DFT results

Crystal & Space group & System & Functional & Remark & Result \\
\hline
reaction AlH3(N(CH3)3)* → AlH2(N(CH3)3)* + H* on Rh(111) precovered with 2.5 Me-amd per nm² & - & 1.57 nm² cell, Me-amd: N,N'-dimethylacetamidinate & optB88-vdW//rev-vdW-DF2 & the same calculation in rev-vdW-DF2 missed its lab check on clean surfaces' barriers; it may split as it lands & intrinsic activation energy of the surface step, from the adsorbed reactant 0.11 eV \\
otherwise clean Ge(001)-2×1 & - & reaction SiH2CH3* → SiH(CH3)* + H* (decomposition of an adsorbed fragment; the group's H moves to a surface Ge atom that is two bonds from its site, and its Si atom bonds to a surface Ge atom that is two bonds from its site) at the two atoms of one dimer (Ge-SiH2CH3 and Ge-H), 2.56 nm² cell & transition-state theory on HSE06-D3(BJ)//r²SCAN+rVV10 & r2SCAN+rVV10 missed its lab check on barriers; may be too high, as neighbouring dimers tilt alike at a saddle & log10 of the rate constant in s⁻¹ at 300 °C 3.8; log10 of the rate constant in s⁻¹ at 400 °C 5.0; log10 of the rate constant in s⁻¹ at 500 °C 5.9 \\
monoclinic zirconia & - & Ca–Ti complex (Ca_Zr–Ti_Zr), charge -1, spin 1/2, about C1 symmetry, nucleus: Ca with 7 O at 2.20 to 2.56 Å, part of the defect, 4.54 Å from the atom with the most spin & DD-PBE0 on HSE06 geometries & this charge is never the stable one & eQV_zz/h for ⁴³Ca -4.67 MHz; N↑ − N↓ in the atom's Voronoi cell 0.006 electrons \\
non-crystalline Ga-Zn oxide of metal composition Ga:Zn = 2:1 & - & O atom (neighbours Zn at 1.87 Å (which has 4 O), Ga at 1.88 Å (5 O), Zn at 1.95 Å (4 O)), melt-quench model no. 8, without defects, 1 eV smearing, energy calibration from the experimental ZnO peak position & r²SCAN with half a core hole & not checked against measurements; a learned potential made the glass & cross section at the 1st of 3 maxima in the O K-edge NEXAFS spectrum 1.29 Mb; O K-edge XAS peak cross-section (peak 2 of 3) 0.74 Mb; O K-edge NEXAFS cross section at the 3rd of 3 maxima 0.51 Mb \\
cubic diamond (carbon) & - & substitutional Se atom, charge state +1, 1 unpaired electron, free-carrier scattering neglected & r²SCAN + T-matrix and Boltzmann transport & this method missed its lab check on dopants that give free carriers; leaves out scattering by the defect's spin or reorientation; rough, as it's largely extrapolated to long waves & lattice part of the thermal conductivity at 300 K with 1 × 10²¹ defects per cm³ 103 W/mK \\
Pd2Al3 & P-3m1, No. 164 & free-standing [10-10] NW (diameter 1.03 nm), periodic Al22Pd16 cell of 38 atoms, current parallel to the wire, at 300 K & PBEsol on rescaled r²SCAN geometries & not checked against measurements & ballistic Landauer conductance at μ − E_F = -0.2 eV 5.13 G₀; ballistic Landauer conductance at μ − E_F = -0.1 eV 3.12 G₀; ballistic Landauer conductance at μ − E_F = +0.1 eV 4.05 G₀; ballistic Landauer conductance at μ − E_F = +0.2 eV 4.78 G₀ \\
silicon (100) surface, initially bare with p(2×2) buckled dimers, with 6.8 × 10¹⁴ N atoms/cm² adsorbed & - & reaction 1/2 N2(g) → N(surface), cell area 1.18 nm² & rev-vdW-DF2//r²SCAN+rVV10 & r2SCAN+rVV10 missed its lab check on metals; a rebuilt layer, which a real surface needn't reach & coverage-averaged reaction energy, 0 → this coverage -1.22 eV; average reaction energy from 3.4 per nm² to this coverage -1.14 eV \\
clean TiN(100) & - & reaction H2O → OH* + H* (dissociative adsorption), surface supercell of 1.16 nm² & RPBE//r²SCAN+rVV10 & not checked against measurements; its electronic state is in doubt & precursor-state adsorption energy before reaction (negative = bound) -0.18 eV; product energy referenced to the separated reactants 0.04 eV \\
yttrium aluminum garnet (YAG) & - & Bi replacing Y & DD-RSH-CAM & a charge may not be stable & zero-phonon line (ZPL) for electron capture at q = +1 5.60 eV; reorganisation energy λ for electron capture by a centre of charge +1 1.09 eV; average phonon energy for electron capture in charge state +1 77 meV; Huang–Rhys factor S (lower bound, electron capture, q = +1) 14.1; classical electron capture barrier for charge state +1 4.69 eV; emission maximum assuming radiative electron capture by a center of charge +1 4.51 eV \\
the reactant complex of the gas-phase protolysis Sc(CH3O)Cl2 + CH3OH → Sc(CH3O)2Cl + HCl & - & singlet & r²SCAN-D4//ωB97X-D3(BJ) & not checked against measurements & enthalpy at 298 K with respect to the infinitely separated reactants -120.3 kJ mol⁻¹ \\
ScAl & Pm-3m, No. 221 & Os diffusion by exchange with a vacancy, substituting for Al, as a complex with a vacant Al site & RPBE on r²SCAN geometries & the same calculation in r2SCAN missed its lab check & Q at fixed vacancy concentration 2.50 eV \\
CoSi (cobalt monosilicide) & P213, No. 198 & free-standing (100) slab, 1.75 nm thick,, 32 atomic layers, Co/Si termination on both surfaces, each cut 0.87 Å above the next Co/Si layer, ordered F adlayer on the top surface at 5.2 atoms/nm², T = 300 K, transport along the higher-conductance in-plane <100> direction, projected onto atomic spheres & r2SCAN meta-GGA & magnetic here, unlike the bulk, perhaps spuriously; functionals differ widely on its moments & ballistic conductance projected onto layer 18 from the top (Si), normalised to the total 0.2 %; ballistic conductance projected onto layer 19 from the top (Si), normalised to the total 0.2 %; ballistic conductance projected onto layer 20 from the top (Co), normalised to the total 3.2 %; ballistic conductance projected onto layer 21 from the top (Co), normalised to the total 4.7 %; ballistic conductance projected onto layer 22 from the top (Si), normalised to the total 0.3 %; ballistic conductance projected onto layer 23 from the top (Si), normalised to the total 0.3 % \\